With AM05, we obtain for Zr6V5BiC2 [R3m] (far pair) an electronic DOS in a window of about ±0.4 eV centered on the Fermi energy of 1.191 states/eV per atom.